First-principles data

[r²SCANh] Y3IrO6 (R-3): computed smallest direct band-gap energy E_g,dir = 3.54 eV, computed electronic band gap E_g with SOC included = 3.34 eV, ρ = 6.78 g/cm3, energy relative to the most stable decomposition products = 57 meV atom⁻¹